Computed values

With r2SCAN+rVV10, we obtain for Rb5S2Cl [Pnma] an energy of formation of -1.4 eV per atom.

Calculations on RbRa2Ta3O10 [Amm2] with HSE yield an energy of formation of -2.9 eV per atom.

Calculations on Eu2SiO4 [P-3m1] with r²SCAN yield an energy of formation of -3.1 eV per atom.

With r²SCAN, we obtain for Mg2Cr4SeS7 [R3m] an energy of formation of -1.2 eV per atom.